Simulation summary

RPBE//r2SCAN+rVV10 predicts that the etch step HBr(g) → Br (on 1 Si) + H (on 1 N) (HBr splitting its H-Br bond, starting over Si and N) on pristine (10-10) facet of β-phase Si3N4 (1.32 nm² cell) (remark: not checked against measurements; other bonds change too) has an energy of the same dissociation relative to the separated reactants, product in its lowest-energy structure found even if bonded otherwise than in the equation of -3.60 eV.